transition-state theory on r2SCAN+rVV10 gives the reaction Ru(tmm)(CO)3 → Ru(tmm)(CO)2* + CO* (Ru(tmm)(CO)3 = tricarbonyl(trimethylenemethane)ruthenium) at a full inhibitor layer of butanethiol (bound by BuSH → C4H9S* + ½ H2; 6.1 per nm²), less one molecule per cell, on bare Cu(111) (1.48 nm² cell, gas at 10 Pa) (remark: not checked against measurements; from a constrained structure, not a true saddle; the inhibitors move aside, over an unknown barrier; the product can fall back, so it assumes a further step that takes 1 s; with estimated vibrations) a log10 of the net rate per site in s⁻¹, ignoring competing reactions (150 °C) of -36.9, a log10 of the net rate per site in s⁻¹, ignoring competing reactions (250 °C) of -32.3 and a log10 of the net rate per site in s⁻¹, ignoring competing reactions (350 °C) of -29.2.
r2SCAN+rVV10 gives CH₄ on bare, buckled-dimer Si₀.₅Ge₀.₅(100) with p(2×2) periodicity (coverage 0.82 per nm², intact) (remark: one random arrangement of the alloy) a net Bader charge on the adsorbate of -0.01 e and a vacuum level shift on adsorption of -0.09 eV.
LAK ΔSCF on r2SCAN geometries gives an In atom (with a share of the trapped electrons; neighbours O at 2.07, 2.09, 2.13 and 2.61 Å; nearest metal In at 2.75 Å; 3.02 Å from the defect) at interstitial H (charge -1; as a hydroxyl; nearest metals In at 2.6 Å, In at 2.7 Å, In at 3.0 Å, Zn at 3.0 Å and In at 3.2 Å) in a-In–Ga–Zn–O with cation ratio In:Ga:Zn = 4:2:3 (remark: not checked against measurements; a learned potential made the glass; metals trap two of the electrons, and in HSE06 such forms are almost never as stable as charge +1; without the cell's charged background, about 0.2 eV higher per unit of positive charge) a core-level In 3d binding-energy shift (relative to its element's mean in the defect-free film) of -0.61 eV.
HSE06 on r2SCAN geometries predicts that a Ga atom (bonded to 4 O; 2.39 Å from the defect) at interstitial H (charge -1; as H on metal; nearest metals Ga at 1.7 Å, Zn at 1.9 Å, Ga at 2.4 Å, Ga at 2.6 Å and Ga at 3.2 Å) in amorphous InGaZnO4 (cooled at 3 K/ps) (remark: such values missed their lab check; a learned potential made the glass; usually not the lowest form at this charge) has a quadrupole coupling C_Q of ⁷¹Ga of 31.5 MHz.
r2SCAN+rVV10 gives an unsupported 7-cation-layer Hf₀.₅Zr₀.₅O₂ (110) slab cleaved from the tetragonal P42/nmc phase (indexed on a 3.6 × 3.6 × 5.2 Å cell, Hf and Zr in alternate planes, bare) (remark: not checked against measurements; the film left that phase as it relaxed, and what it became depends on the search) a mean cation Bader charge in cation layer 1 (counted from the face with the higher vacuum level) of 2.60 e, a mean cation Bader charge in cation layer 2 (counted from the face with the higher vacuum level) of 2.65 e, a mean cation Bader charge in cation layer 3 (counted from the face with the higher vacuum level) of 2.66 e, a mean cation Bader charge in cation layer 4 (counted from the face with the higher vacuum level) of 2.66 e, a mean cation Bader charge in cation layer 5 (counted from the face with the higher vacuum level) of 2.66 e and a mean cation Bader charge in cation layer 6 (counted from the face with the higher vacuum level) of 2.66 e.
r2SCAN+rVV10 predicts that a loss peak (mostly the O-H stretch of OH bonded to Si) in the infrared difference spectrum (after less before, reacting groups only, field normal to the surface, 20 cm-1 line width) of the step O-H* + HfCl4 → O-HfCl3* + HCl on amorphous SiO2 with 4.1 OH per nm² (1.5 nm² cell) (remark: such values missed their lab check in r2SCAN+rVV10; one small patch, and a learned potential made the glass; the product may have lower forms) has a harmonic wavenumber of 3850 cm-1.
optB88-vdW//r2SCAN+rVV10 predicts that butylamine adsorbed on amorphous Si3N4 with 4.3 NH2 and 4.3 NH per nm² (1.16 nm² cell) (remark: not checked against measurements; one patch of a glass that a learned potential made; the slab has a lower form) has a molecular adsorption energy (negative if bound) of -0.95 eV.
r2SCAN on HSE06 geometries predicts that a substitutional Ca impurity at the In site (Ca_In) in bixbyite In₂O₃ (charge +1, spin 1, on the In site with 6 O at a mean 2.18 Å, about Ci symmetry, nucleus: O with 4 In at 2.12 to 2.25 Å, 2.73 Å from the atom with the most spin, mean of 2 alike) (remark: a lower, rearranged state exists; in a test radical the isotropic part was over 25% off the all-electron value) has an isotropic ¹⁷O hyperfine coupling a of -5.36 MHz and an axial ¹⁷O hyperfine coupling b (A∥ = a + 2b) of -8.43 MHz.